Formula & Space group & Method & Result \\
\hline
Ag4Mn3O8 & R-3m & r2SCAN+U & volume 12.0 Å³ per atom \\
TaNb2VIr4Ge4 & Pmm2 & DFT-r2SCAN & bulk modulus 207 GPa \\
Li$_4$MgZn$_{12}$Al$_{12}$ intermetallic & I$\bar{4}$3m & DFT-r2SCAN & energy above competing phases 1 meV/atom; states at Fermi level 0.19 per eV per atom \\
Mg$_2$ScS$_3$ (magnesium scandium sulfide) & P$\bar{3}$m1 & r2SCAN+rVV10 & bulk modulus 89 GPa \\